Simulation summary

## Ni3In2 (Fddd)
SevenNet-l3i5 (machine-learned potential) results
remark: without LO-TO splitting
maximum zone-center phonon frequency (no LO-TO splitting): 250 cm-1

## ZrSi6C3Ge4 (Imm2, no. 44)
PET-OMAD-S (machine-learned potential) results
remark: without LO-TO splitting
maximum zone-center phonon frequency (no LO-TO splitting): 732 cm-1